When the reaction H(g) + SiH2Cl* → SiH2* + HCl(g) (abstraction by a radical) at a surface C atom on otherwise H-terminated diamond (110) surface (neighbouring C atom carrying H, lateral cell area 1.07 nm²) is calculated with transition-state theory on ωB97M-V//r2SCAN+rVV10 (remark: r2SCAN+rVV10 missed its lab check on barriers), the log10 of the gas-surface reaction rate in s⁻¹ per free site at a reactant gas pressure of 1 Torr and 700 °C is 2.0, the log10 of the gas-surface reaction rate in s⁻¹ per free site at a reactant gas pressure of 1 Torr and 900 °C is 2.6 and the log10 of the gas-surface reaction rate in s⁻¹ per free site at a reactant gas pressure of 1 Torr and 1100 °C is 3.1.
We ran transition-state theory on RPBE//r2SCAN+rVV10 on the etch step CHF3(g) → CHF2 (on 3 Re) + F (on 1 Re) (CHF3 breaking its C-F bond) on bare Re(0001) (1.05 nm² cell) (remark: not checked against measurements; a lower path may exist) and found that its log10 of the rate of passing over the activation barrier in s⁻¹ per available site, gas reactant at 1 Torr, 25 °C is -22.9, its log10 of the rate of passing over the activation barrier in s⁻¹ per available site, gas reactant at 1 Torr, 250 °C is -11.3 and its log10 of the rate of passing over the activation barrier in s⁻¹ per available site, gas reactant at 1 Torr, 600 °C is -4.7.
We ran transition-state theory on r2SCAN+rVV10 on the reaction O-WF5* + H2Se → O-WF4(SeH)* + HF (co-reactant's ligand exchange; following O-H* + WF6 → O-WF5* + HF; the grafted W is bonded to one O of the surface) on α-cristobalite SiO₂(101) with a single-silanol density of 4.9 nm⁻² (periodic cell with a 1.63 nm² cross section) (remark: this method missed its lab check on barriers; a higher saddle may lie on the way; the products lie above the transition state) and found that its log10 of the pseudo-first-order rate constant (s⁻¹) for reaction of a free site with the gas at 1 Torr and 100 °C is -7.0, its log10 of the pseudo-first-order rate constant (s⁻¹) for reaction of a free site with the gas at 1 Torr and 200 °C is -5.6, its log10 of the pseudo-first-order rate constant (s⁻¹) for reaction of a free site with the gas at 1 Torr and 300 °C is -4.6, its log10 of the pseudo-first-order rate constant (s⁻¹) for reaction of a free site with the gas at 1 Torr and 400 °C is -4.0, its log_10 k(100 °C) for barrier crossing by the adsorbed reactant (k in s⁻¹) is -2.0 and its log_10 k(200 °C) for barrier crossing by the adsorbed reactant (k in s⁻¹) is 0.4.
We ran transition-state theory on r2SCAN+rVV10 on the etch step (*GeH)(*Si)2SiH + Cl2(g) → (*Si)2SiHCl + *GeHCl (Cl2 breaking the Si-Ge dimer bond) on Si0.5Ge0.5(100)-(2×1), with one H on each dimer atom (at the Si that starts bonded to H at 1.49, Si at 2.35, Si at 2.36 and Ge at 2.46 Å, whose 2.46 Å bond breaks, 1.22 nm² cell) (remark: this method missed its lab check on barriers; a lower path may exist; for an etchant aimed at that atom, though a free one may go elsewhere; one random arrangement of the alloy) and found that its log₁₀[r(1 Torr, 25 °C)/s⁻¹] for reaction from the gas phase (r per free site) is 1.1, its log₁₀[r(1 Torr, 250 °C)/s⁻¹] for reaction from the gas phase (r per free site) is 1.9, its log₁₀[r(1 Torr, 600 °C)/s⁻¹] for reaction from the gas phase (r per free site) is 2.5, its log10 of the forward rate constant (s⁻¹) at 25 °C, starting from the adsorbed reactant is 6.7, its log10 of the forward rate constant (s⁻¹) at 250 °C, starting from the adsorbed reactant is 9.2 and its log10 of the forward rate constant (s⁻¹) at 600 °C, starting from the adsorbed reactant is 10.5.
We ran transition-state theory on HSE06-D3(BJ)//r2SCAN+rVV10 on the etch step (*NH)2(*O)SiF + HF(g) → (*NH)2SiF2 + *OH (HF breaking the Si-O back bond, with a neighbouring group of the surface as the proton's relay) on amorphous Si₂N₂O surface bearing 1.7 NH₂ groups, 3.4 OH groups and 3.4 NH groups per square nanometer (on the Si atom starting with Si–F (1.59 Å), Si–O (1.64 Å) and Si–N (1.69, 1.71 Å) bonds, rupture of the 1.64 Å bond, 1.18 nm² per cell) (remark: r2SCAN+rVV10 missed its lab check on barriers; its edge-sharing tetrahedra may be unusually reactive; one patch of a glass that a learned potential made; one site of one small amorphous model; the surface is metastable, as it has a lower form) and found that its log₁₀[r(1 Torr, 250 °C)/s⁻¹] for reaction from the gas phase (r per free site) is -6.1, its log₁₀[r(1 Torr, 600 °C)/s⁻¹] for reaction from the gas phase (r per free site) is -2.3, its log10 of the forward rate constant (s⁻¹) at 25 °C, starting from the adsorbed reactant is -17.9, its log10 of the forward rate constant (s⁻¹) at 250 °C, starting from the adsorbed reactant is -4.3 and its log10 of the forward rate constant (s⁻¹) at 600 °C, starting from the adsorbed reactant is 2.9.
We ran transition-state theory on HSE06-D3(BJ)//r2SCAN+rVV10 on the etch step (*Ge)SiH2Cl + H2O(g) → *GeH + SiH2Cl(OH)(g) (H2O breaking the last Si-Ge back bond) on H/Ge(111) at a coverage of one H on every top-layer Ge atom (periodic slab with a lateral area of 1.25 nm²) (remark: r2SCAN+rVV10 missed its lab check on barriers) and found that its log₁₀[r(1 Torr, 25 °C)/s⁻¹] for reaction from the gas phase (r per free site) is -17.0, its log₁₀[r(1 Torr, 250 °C)/s⁻¹] for reaction from the gas phase (r per free site) is -9.1, its log₁₀[r(1 Torr, 600 °C)/s⁻¹] for reaction from the gas phase (r per free site) is -4.8 and its log10 of the forward rate constant (s⁻¹) at 25 °C, starting from the adsorbed reactant is -10.3.
When the etch step *In + *PH2 + HBr(g) → *In-Br + PH3(g) (HBr turning PH2 into PH3; once the site has reacted with 2 HBr) on unpassivated InP(110) surface (lateral cell area of 1.47 nm²) is calculated with transition-state theory on ωB97M-V//r2SCAN+rVV10 (remark: not checked against measurements; a lower path may exist; the reference surface relaxed to a lower form), the log10 of the rate of passing over the activation barrier in s⁻¹ per available site, gas reactant at 1 Torr, 250 °C is 4.7, the log10 of the rate of passing over the activation barrier in s⁻¹ per available site, gas reactant at 1 Torr, 600 °C is 4.1, the base-10 logarithm of the forward rate constant in s⁻¹ at 25 °C, with the adsorbed state as the initial state is 10.2, the base-10 logarithm of the forward rate constant in s⁻¹ at 250 °C, with the adsorbed state as the initial state is 11.3 and the base-10 logarithm of the forward rate constant in s⁻¹ at 600 °C, with the adsorbed state as the initial state is 11.8.
We ran transition-state theory on r2SCAN+rVV10 on the reaction GeH4(g) + H* → GeH3* + H2(g) (exchange with a surface group; the molecule's H atom bonds to the surface group's H atom, and the rest of the molecule stays on the surface) at a surface N adatom on InN(0001) 2×2 (N adatoms, H-covered) (1.30 nm² slab cell) (remark: not checked against measurements) and found that its log10 of the gas-surface reaction rate in s⁻¹ per free site at a reactant gas pressure of 1 Torr and 400 °C is -6.8, its log10 of the gas-surface reaction rate in s⁻¹ per free site at a reactant gas pressure of 1 Torr and 550 °C is -5.0, its log10 of the gas-surface reaction rate in s⁻¹ per free site at a reactant gas pressure of 1 Torr and 700 °C is -3.7, its base-10 logarithm of the rate constant (s⁻¹) at 400 °C, with the adsorbed state as the initial state is -0.4, its base-10 logarithm of the rate constant (s⁻¹) at 550 °C, with the adsorbed state as the initial state is 1.7 and its base-10 logarithm of the rate constant (s⁻¹) at 700 °C, with the adsorbed state as the initial state is 3.2.
When the ligand transfer F* + HBr → Br* + HF, which hands Br to a top La atom (originally bonded to 9 F) on (0001)-oriented LaF₃ surface (lateral cell area of 1.33 nm²) is calculated with transition-state theory on rev-vdW-DF2//r2SCAN+rVV10 (remark: r2SCAN+rVV10 missed its lab check on barriers; a lower path may exist; the products lie above the transition state), the log10 of the rate of passing over the activation barrier in s⁻¹ per available site, gas reactant at 1 Torr, 250 °C is 4.3, the log10 of the rate of passing over the activation barrier in s⁻¹ per available site, gas reactant at 1 Torr, 350 °C is 4.0, the base-10 logarithm of the forward rate constant in s⁻¹ at 150 °C, with the adsorbed state as the initial state is 10.3, the base-10 logarithm of the forward rate constant in s⁻¹ at 250 °C, with the adsorbed state as the initial state is 10.6 and the base-10 logarithm of the forward rate constant in s⁻¹ at 350 °C, with the adsorbed state as the initial state is 10.9.
We ran transition-state theory on rev-vdW-DF2//r2SCAN+rVV10 on the etch step (*Si)(*SiH)2Si• + CF3I(g) → (*Si)(*SiH)2SiI + CF3(g) (the dangling bond taking I from CF3I) on H/Si(110) at a coverage of one H on every top-layer Si atom (periodic slab with a lateral area of 1.25 nm²) (remark: r2SCAN+rVV10 missed its lab check on barriers; a barrierless path may exist; semilocal DFT tends to lower or remove radicals' barriers; the saddle may be that of another motion) and found that its log₁₀[r(1 Torr, 25 °C)/s⁻¹] for reaction from the gas phase (r per free site) is 4.5, its log₁₀[r(1 Torr, 250 °C)/s⁻¹] for reaction from the gas phase (r per free site) is 3.0 and its log₁₀[r(1 Torr, 600 °C)/s⁻¹] for reaction from the gas phase (r per free site) is 2.5.
We ran transition-state theory on ωB97M-V//r2SCAN+rVV10 on the reaction H2(g) + CH3* → H* + CH4(g) (exchange with a surface group; the molecule's H atom bonds to the surface group's C atom, and the rest of the molecule stays on the surface) at a surface Ga atom on GaSb (110) surface, otherwise clean (neighbouring Sb atom carrying H, lateral cell area 1.58 nm²) (remark: not checked against measurements) and found that its log10 of the gas-surface reaction rate in s⁻¹ per free site at a reactant gas pressure of 1 Torr and 400 °C is -9.4, its log10 of the gas-surface reaction rate in s⁻¹ per free site at a reactant gas pressure of 1 Torr and 550 °C is -7.1 and its log10 of the gas-surface reaction rate in s⁻¹ per free site at a reactant gas pressure of 1 Torr and 700 °C is -5.5.
We ran transition-state theory on HSE06-D3(BJ)//r2SCAN+rVV10 with a CCSD(T) cluster correction on the etch step (*N)2(*NH)Si(OCH3) + H2O(g) → (*N)2(*NH)Si(OH) + CH3OH(g) (H2O replacing OCH3) on β-phase Si₃N₄ (0001) surface functionalized with NH₂ at 6.0 groups/nm² and NH at 6.0 groups/nm² (periodic slab with a lateral area of 1.50 nm²) (remark: r2SCAN+rVV10 missed its lab check on barriers; a lower path may exist) and found that its log₁₀[r(1 Torr, 25 °C)/s⁻¹] for reaction from the gas phase (r per free site) is -36.1, its log₁₀[r(1 Torr, 250 °C)/s⁻¹] for reaction from the gas phase (r per free site) is -19.9, its log₁₀[r(1 Torr, 600 °C)/s⁻¹] for reaction from the gas phase (r per free site) is -11.2, its log10 of the forward rate constant (s⁻¹) at 25 °C, starting from the adsorbed reactant is -32.5, its log10 of the forward rate constant (s⁻¹) at 250 °C, starting from the adsorbed reactant is -13.4 and its log10 of the forward rate constant (s⁻¹) at 600 °C, starting from the adsorbed reactant is -3.3.
When the etch step CF4(g) → CF3 (on 1 Mg and 1 O) + F (on 1 Mg), with the surface's Mg-O parted (CF4 breaking its C-F bond) on MgO(100) (clean surface) (periodic slab with a lateral area of 1.41 nm²) is calculated with transition-state theory on r2SCAN+rVV10 (remark: not checked against measurements; a lower path may exist), the log₁₀[r(1 Torr, 25 °C)/s⁻¹] for reaction from the gas phase (r per free site) is -31.1, the log₁₀[r(1 Torr, 250 °C)/s⁻¹] for reaction from the gas phase (r per free site) is -17.0, the log₁₀[r(1 Torr, 600 °C)/s⁻¹] for reaction from the gas phase (r per free site) is -9.3, the log10 of the forward rate constant (s⁻¹) at 25 °C, starting from the adsorbed reactant is -24.8, the log10 of the forward rate constant (s⁻¹) at 250 °C, starting from the adsorbed reactant is -9.1 and the log10 of the forward rate constant (s⁻¹) at 600 °C, starting from the adsorbed reactant is -0.7.
When the reaction O-AlMe(OiPr)* + H2O → O-Al(OH)(OiPr)* + CH4 (co-reactant's ligand exchange; following O-H* + AlMe2(OiPr) → O-AlMe(OiPr)* + CH4; the grafted Al is bonded to one O and one OH of the surface) on hydroxylated hexagonal La2O3(0001), with 10.0 OH per nm² (1.20 nm² cell) is calculated with transition-state theory on rev-vdW-DF2//r2SCAN+rVV10 (remark: r2SCAN+rVV10 missed its lab check on barriers), the log10 of the gas-surface reaction rate in s⁻¹ per free site at a reactant gas pressure of 1 Torr and 100 °C is -4.1, the log10 of the gas-surface reaction rate in s⁻¹ per free site at a reactant gas pressure of 1 Torr and 200 °C is -3.0, the log10 of the gas-surface reaction rate in s⁻¹ per free site at a reactant gas pressure of 1 Torr and 300 °C is -2.2, the log10 of the gas-surface reaction rate in s⁻¹ per free site at a reactant gas pressure of 1 Torr and 400 °C is -1.6, the base-10 logarithm of the rate constant (s⁻¹) at 100 °C, with the adsorbed state as the initial state is -1.7 and the base-10 logarithm of the rate constant (s⁻¹) at 200 °C, with the adsorbed state as the initial state is 1.3.
When the reaction O-SnBr3* + H2O → O-SnBr2(OH)* + HBr (co-reactant's ligand exchange; following O-H* + SnBr4 → O-SnBr3* + HBr; the grafted Sn is bonded to three O of the surface) on amorphous InGaZnO₄ with 6.9 OH/nm² (1.16 nm² slab cell) is calculated with transition-state theory on HSE06-D3(BJ)//r2SCAN+rVV10 (remark: r2SCAN+rVV10 missed its lab check on barriers; a lower path may exist; one patch of a glass that a learned potential made; other bonds change too; the barrier may be largely the molecule's release from another site; the products lie above the transition state; the saddle may be that of another motion), the log10 of the gas-surface reaction rate in s⁻¹ per free site at a reactant gas pressure of 1 Torr and 300 °C is -1.9, the log10 of the gas-surface reaction rate in s⁻¹ per free site at a reactant gas pressure of 1 Torr and 400 °C is -1.2, the base-10 logarithm of the rate constant (s⁻¹) at 100 °C, with the adsorbed state as the initial state is -8.1, the base-10 logarithm of the rate constant (s⁻¹) at 200 °C, with the adsorbed state as the initial state is -3.5, the base-10 logarithm of the rate constant (s⁻¹) at 300 °C, with the adsorbed state as the initial state is -0.5 and the base-10 logarithm of the rate constant (s⁻¹) at 400 °C, with the adsorbed state as the initial state is 1.6.
We ran transition-state theory on r2SCAN+rVV10 on the etch step CHF3(g) → CHF2 (on 1 O) + F (on 1 Ge) (CHF3 breaking its C-F bond) on bare (110) surface of rutile GeO₂ (periodic slab with a lateral area of 1.07 nm²) (remark: not checked against measurements; a lower path may exist; sensitive to the slab's thickness) and found that its log₁₀[r(1 Torr, 25 °C)/s⁻¹] for reaction from the gas phase (r per free site) is -6.6, its log₁₀[r(1 Torr, 250 °C)/s⁻¹] for reaction from the gas phase (r per free site) is -3.3, its log₁₀[r(1 Torr, 600 °C)/s⁻¹] for reaction from the gas phase (r per free site) is -1.3, its log10 of the forward rate constant (s⁻¹) at 25 °C, starting from the adsorbed reactant is -6.2, its log10 of the forward rate constant (s⁻¹) at 250 °C, starting from the adsorbed reactant is 1.6 and its log10 of the forward rate constant (s⁻¹) at 600 °C, starting from the adsorbed reactant is 5.8.